* Hg₆Pb₂SSeTe₆ (#160): PBEsol (remark: doubtful: the gap is so narrow that the bands may be inverted) hole mass (harmonic mean over directions) 0.568 m_e
* wurtzite BeTe, -2.4% biaxial strain in the (0001) plane: HSE06@PBE theoretical smallest direct gap 3.814 eV [experiment: unstrained BeTe (zinc blende, F-43m): smallest direct gap = 4.1 eV (300 K, optical reflection)]
* NbO₄Y (#4), -1.6% biaxial strain in the (100) plane: PBEsol longest distance from Nb to its first shell of neighbours 2.146 Å, strain normal to the (100) plane 1.234 %
* ordered ZnS₀.₅Se₀.₅ (#156): HSE06 theoretical band gap 2.62 eV
* ordered In₀.₇₅Ga₀.₂₅N (#215), +3.6% biaxial strain in the (110) plane: PET-OMat-S+D3(BJ) (machine-learned potential) volume 15.3 Å³ per atom
* TiNbC2 (R-3m): PBE (remark: doubtful: it includes the strain energy of another functional's geometry) energy of formation -0.78 eV per atom
* Cl₈CuLi₆ (#225): LDA theoretical band gap 0.00 eV
* β-O₃Te, +1.12% shear strain between [0001] and [11-20]: PBEsol energy relative to the unstrained cell 0.776 meV/atom, shear stress 1.835 GPa
* MoPt₂Y (#38): LDA (remark: doubtful: the average over energy may be far from the value at the Fermi level itself, and can even change the other way) density of states within about 0.2 eV of the Fermi level 0.699 states/eV per atom, mean Fermi velocity 2.707 10⁵ m/s
* GePtS2Se2 (P3m1), +3% biaxial strain in the (0001) plane: PBE+D3(BJ) (remark: doubtful: the average over energy may be far from the value at the Fermi level itself, and can even change the other way) density of states within about 0.4 eV of the Fermi level 0.210 states/eV per atom
* AlC₂Ta (#156): PBEsol density of states within about 0.4 eV of the Fermi level 0.109 states/eV per atom
* antiperovskite Fe3GaN (Pm-3m), spins alternating (111) planes: PBE largest spin moment on one atom 1.760 μB, energy relative to the ferromagnetic start 46.91 meV per Fe atom
* AsTe2I (Pmma), on the lattice of AuTe2I: PBEsol mean distance to the nearest neighbour 2.874 Å, mean distance from the As site to its 4 nearest neighbours 2.851 Å
* BeZn2S2Se (Imm2): PET-MAD-S 1.6 (machine-learned potential) volume 18.7 Å³ per atom
* ordered Ta₀.₅Nb₀.₅Co₂ (#166): AM05 density of states within about 0.4 eV of the Fermi level 1.466 states/eV per atom, spin polarisation near the Fermi level -2.68 %, largest spin moment on one atom 0.125 μB
* AuNiPdSn (P3m1), -2.4% biaxial strain in the (11-20) plane: PBEsol lattice constant a 3.957 Å, lattice constant c 5.010 Å, density 11.41 g/cm³, mean distance to the nearest neighbour 2.489 Å, longest distance from Ni to its first shell of neighbours 2.533 Å, strain normal to the (11-20) plane 3.851 %